{"compound": "TiN(111), with a full layer of O in the places of the next N, and H on one O in three versus amorphous Si3N4 with 4.3 NH2 and 4.3 NH per nm²", "system": "initial uptake of MoF6 with no inhibitor, 10 Pa precursor partial pressure", "method": "transition-state theory on r²SCAN+rVV10 (no better than guessing on published processes)", "remark": "this method missed its lab check on sticking probabilities; first steps on ideal surfaces, not a film's selectivity; one patch of a glass that a learned potential made; the slab has a lower form; this approach missed its lab check on selectivity", "log10 of the uptake rate on oxidised TiN over that on Si3N4 (250 °C)": 0.2, "log10 of the uptake rate on oxidised TiN over that on Si3N4 (400 °C)": 1.0, "log10 of the uptake rate on oxidised TiN over that on Si3N4 (550 °C)": 1.7}